Within HSE, FePaSi2O8 in I-4m2 is found to have a computed bandgap of 3.37 eV. Hf2Pd2InSb in I-42d was studied in r²SCAN, where its modulus of the indium nuclear quadrupole coupling e²Qq/h equals 22.3 MHz, its highest nuclear quadrupole resonance frequency of indium equals 3.72 MHz, its Sb-site V_zz equals 2.48 ×10²¹ V/m², its (V_xx − V_yy)/V_zz at the Sb site equals 0.00, its modulus of the antimony nuclear quadrupole coupling e²Qq/h equals 32.6 MHz and its highest nuclear quadrupole resonance frequency of antimony equals 9.78 MHz. CaLa2CoSn in P4/mmm was studied in r²SCAN, where its formation energy per atom equals -0.36 eV atom⁻¹. Within r²SCAN+U, K2Ni(H2P2O7)2·2H2O in P-1 is found to have a modulus of the nickel nuclear quadrupole coupling e²Qq/h of 3.70 MHz and a highest nuclear quadrupole resonance frequency of nickel of 2.00 MHz. Cs3Ac2PaTe6 in C2/m was studied in r²SCAN+rVV10, where its Cs 5p orbital occupancy per atom equals 6.0, its occupied Cs 5p band center relative to the Fermi level equals -10.25 eV, its Ac 6d orbital occupancy per atom equals 1.9, its Ac 5f orbital occupancy per atom equals 0.4, its occupied Ac 5f band center relative to the Fermi level equals -4.05 eV and its Pa 6d orbital occupancy per atom equals 2.1. Within r²SCAN+rVV10 shifted to the HSE06 gap, CuSb6O8(SO4)2 in P-1 is found to have a long-wavelength refractive index of 1.98, a high-frequency dielectric constant ε_∞ of 3.91, a refractive index n (λ = 589 nm) of 2.04, an optical birefringence (λ → ∞) of 0.095, a birefringence value (Δn) at λ = 589 nm of 0.142 and a V_d of 17. Within r²SCAN+rVV10, LaCuCl4 in I4_1/amd is found to have an ab-plane hole mass of 4.0 mₑ and a hole effective mass along the c axis of 10 mₑ. Ba3Au3Ga2 in Cmcm was studied in r²SCAN, where its R at λ = 450 nm equals 44 %, its R at λ = 550 nm equals 49 %, its R at λ = 633 nm equals 54 % and its R at λ = 650 nm equals 53 %.